With r²SCAN, we obtain for orthorhombic YScPt4Si2 (Amm2) a theoretical band gap including spin-orbit coupling of 0.00 eV.
With r2SCAN+U, we obtain for Tb3Fe5O12 garnet a terbium 5d occupation number per atom of 1.2, a Tb 5d-band center vs. VBM (occupied states) of -3.26 eV, an iron 3d occupation number per atom of 5.7, a Fe 3d-band center vs. VBM (occupied states) of -5.32 eV, an oxygen 2p occupation number per atom of 5.1 and an O 2p-band center vs. VBM (occupied states) of -2.65 eV.